Formula, Case, Functional, Mean density of states in a window of roughly ±0.4 eV centred on EF [states/eV per atom]
A15 AuTa3, "point defect As_{Au}, sublattice concentration 1/8", rMGGAC, 0.954